Calculated properties

ordered Mg0.5Cd0.5S0.5Se0.5 in #156, under biaxial strain of +3% in the (0001) plane, other dimensions fixed by r²SCAN => average nearest-neighbor distance ⟨d_NN⟩ 2.600 Å, min. Mg–1NN distance 2.573 Å, maximum first-shell Mg–neighbour separation r_max 2.628 Å
AlB2-type B2Nb, shear strain of +3.6% between the [11-20] and [0001] directions by r²SCAN => average nearest-neighbor distance ⟨d_NN⟩ 1.996 Å, min. Nb–1NN distance 2.405 Å, maximum first-shell Nb–neighbour separation r_max 2.481 Å